First-principles data

DFT-r2SCAN run on wurtzite Zn0.67Mg0.33O with Al on 12.5% of the cation sites and compensating vacancies on 6.25% of the cation sites, stress-free, one quasi-random Zn23Mg16Al6O48 cell (remark: not checked against measurements) finished: electromechanical coupling coefficient k_t² = 16.6 %
DD-PBE0 on HSE06 geometries run on corundum (aluminium oxide), defect pair of a missing Al atom and a Ge dopant on an Al site, charge 0, spin 1, about C1 symmetry, nucleus: Al with 6 O at 1.84 to 1.99 Å, 1.87 Å from the atom with the most spin, mean of 2 alike (remark: the ground state is unsure) finished: e²qQ/h of ²⁷Al = -2.05 MHz, atomic spin population (Voronoi partitioning) = -0.004 electrons
r2SCAN+rVV10 run on tetragonal (P42/nmc) HfO2 doped with 6.25 at.% Ce (cation basis), epitaxial constraint: polar phase (001), biaxial strain -3%, orientation of lowest energy for this phase, 1 SQS, Hf30Ce2O64 (remark: this method missed its lab check) finished: total energy difference with respect to the Pca2_1 ferroelectric film = 32.1 meV per formula unit
DFT-r2SCAN run on amorphous Ga2O3, O atom (bonded to 3 Ga; 2.42 Å from the defect) at an O vacancy holding one H (charge +1; as H on metal; the missing O was bonded to 3 Ga; nearest metals Ga at 1.8 Å, Ga at 2.0 Å, Ga at 2.3 Å, Ga at 3.1 Å and Ga at 3.2 Å) (remark: not checked against measurements; a learned potential made the glass; without the cell's charged background, about 0.2 eV higher per unit of positive charge; with the core hole its sign may differ) finished: initial-state contribution to the O 1s binding energy shift from the average over O atoms in the defect-free film = 0.29 eV, initial-state O 1s core-level binding energy shift relative to the same atom in the defect-free structure = 0.03 eV
PBEsol ΔSCF on r2SCAN+rVV10 geometries run on bare CoSi2(111), ending in a Si-Co-Si trilayer, N atom (in C8H24N4Ta; bonded to 2 C and Ta, and to Si of the surface) of reacted Ta(NMe2)5 (split into C8H24N4Ta (on Co and Si) and C2H6N (on Si)), coverage 0.91 per nm² (remark: its lab check passed, but had no case like this; other products may be lower) finished: binding energy of the N 1s photoemission line (zero at the Fermi level, calibrated using one measured line) = 398.93 eV
DFT-r2SCAN run on polar orthorhombic (Pca21) Hf0.5Zr0.5O2 with V on 6.25% of the cation sites and N on 3.12% of the anion sites, stress-free, one quasi-random Hf15Zr15V2O62N2 cell, single domain, axis 1 the long one and 3 along the polarization as counted from fluorite (remark: not checked against measurements) finished: d31 piezoelectric coefficient = -8.5 pm/V, d32 piezoelectric coefficient = -2.1 pm/V, d15 piezoelectric coefficient = -7.8 pm/V, d24 piezoelectric coefficient = 7.6 pm/V
ωB97M-V//r2SCAN+rVV10 run on Si3H8 adsorbed on α-cristobalite SiO2(101) with 4.9 single silanols per nm², coverage 0.61 per nm², intact (remark: the same calculation in r2SCAN+rVV10 missed its lab check) finished: electronic adsorption energy ΔE_ads, exothermic negative = -0.54 eV
HSE06 (relaxed in HSE06) run on an O vacancy holding two H in amorphous In-Ga oxide (In:Ga = 1:2), mean over sites (remark: a learned potential made the glass; not checked against measurements) finished: reaction energy per H for filling the vacancy from H2 gas (negative = favorable), charge state 0 when empty and 0 when filled, Fermi level at the CBM = 0.14 eV, reaction energy per H for filling the vacancy from H2 gas (negative = favorable), charge state +2 when empty and 0 when filled, Fermi level at the CBM = 0.04 eV
r2SCAN molecular dynamics run on Si3N4, recoiling Si atom, β-Si3N4 structure, bonded to 4 N, 182-atom cell at 0 K, kicked along [-0.11 -0.13 0.24 1], 23° from pointing at a bonded neighbour, on a line that passes 0.7 Å from the N atom 1.6 Å ahead (remark: not checked against measurements) finished: E_d (any lasting lattice damage) = 53.8 eV, TDE for Frenkel pair production (PKA or any other atom) = 53.8 eV
DFT-r2SCAN run on zinc-blende SiGe, defect pair of a P dopant on a Si site and a P dopant on a Ge site, ordered alloy, lowest-energy configuration for each charge state (remark: not checked against measurements) finished: charge-state +1 relaxation volume, Fermi level pinned to the valence band edge = -2.6 Å3, relaxation volume in charge state +1 with the Fermi level at the conduction band minimum = -5.4 Å3, linear strain dependence of the formation energy under in-plane biaxial tension on (001), defect charge +1, Fermi level pinned at the valence band edge = 18 meV/%, strain derivative of the defect formation energy for uniaxial stress along [110] (tensile strain positive), charge state +1, E_F at the VBM, minimum over defect orientations = -29 meV/%, upper limit over orientations of the formation energy vs. tensile strain slope, uniaxial stress along [110], charge +1, Fermi energy at the valence band edge = 46 meV/%
DFT-r2SCAN run on MgO (Fm-3m), interstitial P (remark: this charge state isn't settled) finished: Bader charge of the P atom in charge state +5 = 3.82 e, Bader charge of the P atom in charge state +3 = 2.26 e, Bader charge of the P atom in charge state 0 = -0.18 e, Bader charge of the P atom in charge state -1 = -0.84 e
r2SCAN+rVV10 run on Si(100)-(2×1), with one F on each dimer atom, etch step (*Si)2(*SiF)CF + HF(g) → (*Si)2CHF + *SiF2 (HF breaking the C-Si dimer bond; C in place of the reacting Si atom), 1.18 nm² cell finished: final-state length of the newly formed C–H bond = 1.10 angstrom, final-state length of the newly formed Si–F bond = 1.60 angstrom
DFT (LDA) run on polar orthorhombic (Pca21) ZrO2 with Ce on 12.5% of the cation sites, with the dopants clustered on neighbouring sites, stress-free, Zr28Ce4O64 cell, uniform polarization reversal through the tetragonal structure (remark: not checked against measurements) finished: polarization reversal barrier = 14.4 meV per formula unit, energy of the polarization-reversed state with respect to the starting state, for a fixed dopant arrangement = 0.0 meV per formula unit, P_sp (half the switching charge along c) = 48.4 μC cm⁻²
PBE0-D3(BJ)//ωB97X-D3(BJ) run on I-loss channel forming CH2I⁻ in DEA to gaseous CH2I2 (remark: not checked against measurements) finished: thermochemical onset at 0 K = 1.15 eV
optB88-vdW//rev-vdW-DF2 run on dissociation of adsorbed SiH2F into SiHF* and H* on Si-terminated Mo5Si3(110) (remark: the same calculation in rev-vdW-DF2 missed its lab check; the barrier may be too low, as DFT didn't follow the whole path) finished: forward activation barrier from the adsorbed reactant = 0.68 eV
PBE0-D3(BJ)//ωB97X-D3(BJ) run on the gas-phase dissociative ionization e⁻ + NHBr2 → NHBr⁺ + Br + 2 e⁻ (remark: not checked against measurements; a ground state's spin is unsure) finished: thermochemical onset at 0 K = 11.70 eV
scalar-relativistic ωB97M-V run on isolated neutral Cr–Zn diatomic system, zero of energy at infinitely separated atoms, lowest electronic state obtained (remark: not checked against measurements) finished: interaction energy at a separation of 0.6 Å = 625.6 eV, interaction energy at a separation of 0.7 Å = 359.0 eV, interaction energy at a separation of 0.8 Å = 219.3 eV, interaction energy at a separation of 0.9 Å = 138.4 eV, interaction energy at a separation of 1 Å = 88.91 eV, interaction energy at a separation of 1.1 Å = 57.83 eV
HSE06-D3(BJ)//r2SCAN+rVV10 with a CCSD(T) cluster correction run on hydrogen-terminated Si(001)-2×1 surface with one carbon atom on the nearest equivalent top-layer site that is not bonded to the reacting site, reaction H* + H* → H2(g) (recombinative desorption) at the two atoms of one dimer (Si-H and Si-H), periodic surface cell, 2.36 nm² (remark: not checked against measurements) finished: energy of reaction to the separated products = 2.13 eV, reaction energy ΔE before by-product desorption, products adsorbed = 2.12 eV, desorption energy of the volatile product = 0.01 eV
DFT-r2SCAN run on glassy InGaZnO4, In atom (with a share of the trapped electrons; neighbours O at 2.04, 2.19 and 2.22 Å; nearest metal Ga at 2.63 Å; 2.53 Å from the defect) at an O vacancy holding one H (charge -1; as H on metal; the missing O was bonded to 1 In and 3 Ga; nearest metals Ga at 2.0 Å, Ga at 2.2 Å, Ga at 2.5 Å, In at 2.5 Å and In at 2.9 Å) (remark: a learned potential made the glass; metals trap two of the electrons, and in HSE06 such forms are almost never as stable as charge +1) finished: sphere-projected s population difference for the same atom (defective minus defect-free) = 0.20
harmonic transition-state theory on rev-vdW-DF2 run on Ta(CH3O)(NH)* → Ta(CH3OH)N* on the N-terminated ε-TaN(10-11) surface (remark: this method missed its lab check on barriers) finished: log10 of the forward rate coefficient in s⁻¹ at 200 °C = -7.4, log10 of the forward rate coefficient in s⁻¹ at 300 °C = -4.0, log10 of the forward rate coefficient in s⁻¹ at 400 °C = -1.6, log10(k_−1/s⁻¹), reverse step, T = 300 °C = 7.9
PBEsol on rescaled r2SCAN geometries run on NiSi2 (nickel disilicide) (Fm-3m), freestanding 0.62-nm-thick (111)-oriented thin film, slab of 6 atomic layers cleaved to leave Si 0.78 Å above the underlying Ni plane on each face, upper face carrying an ordered array of 8 F adatoms per nm² (remark: this method missed its lab check on elements' work functions) finished: work function Φ averaged over both faces = 5.99 eV
B2GP-PLYP-D3(BJ)//ωB97X-D3(BJ) run on the gas-phase dissociative electron attachment e⁻ + W(NO) → W⁻ + NO (remark: not checked against measurements; a ground state's spin is unsure) finished: thermochemical onset at 0 K = 1.89 eV
LAK on r2SCAN geometries run on amorphous multicomponent oxide with In, Ga and Zn cations in a mole ratio of 4:2:3, O atom (neighbours Ga at 1.81 Å (which has 3 O), Zn at 1.98 Å (4 O), In at 2.11 Å (5 O); 3.19 Å from the defect) at an O vacancy (charge +1; the missing O was bonded to 1 In, 1 Ga and 1 Zn; nearest metals Ga at 1.9 Å, Zn at 2.4 Å, In at 2.5 Å, Zn at 2.9 Å and In at 3.5 Å) (remark: not checked against measurements; a learned potential made the glass; it may ionize in a larger cell; this form is never the stable one in HSE06) finished: contact hyperfine parameter for O-17 = -65.9 MHz, ¹⁷O HFC tensor principal value of least magnitude = -55.0 MHz, principal value of A(¹⁷O) with the second-largest magnitude = -55.6 MHz, principal ¹⁷O hyperfine coupling constant of largest magnitude = -87.2 MHz
rev-vdW-DF2 on r2SCAN+rVV10 geometries run on Si44N62H26 model of a-SiN:H with 20% hydrogen content, reaction Si-H + CH3OH → Si-OCH3 + H2 of one molecule with one Si-H bond, single representative site, d(Si–H) = 1.48 Å, attacked Si coordination: 1 H + 3 N, leaving H coordination: 1 Si (remark: not checked against measurements; the glass is a bond-switching model) finished: reactant complex energy with respect to the isolated molecule and the empty glass = 0.21 eV